Calculated properties

formula, system, functional, result
[Ti(H₂O)₆]³⁺ dissolved in water, "doublet state, octahedral geometry", B3LYP-D4/C-PCM with no outer waters, O–H bond length of the H with the most positive partial charge 0.973 angstrom; zero-point vibrational energy 383.9 kJ mol⁻¹; co-ordination number of the titanium centre 6
uncharged aqueous species [WOCl₂(OH)(H₂O)₂], "distorted octahedral, S = 1/2", B3LYP-D4/C-PCM with no outer waters, O–H bond length of the H with the most positive partial charge 0.975 angstrom; zero-point vibrational energy 177.5 kJ mol⁻¹; co-ordination number of the tungsten centre 6
[IrCl(H₂O)₅]³⁺ dissolved in water, "doublet state, octahedral geometry", B3LYP-D4/C-PCM with no outer waters, O–H bond length of the H with the most positive partial charge 0.979 angstrom; zero-point vibrational energy 353.9 kJ mol⁻¹; co-ordination number of the iridium centre 6
water-solvated H₄SiO₄, "singlet, protonated at O ×4; ligand, in any protonation state: silicate", B3LYP-D4/C-PCM with no outer waters, O–H bond length of the H with the most positive partial charge 0.969 angstrom; zero-point vibrational energy 146.7 kJ mol⁻¹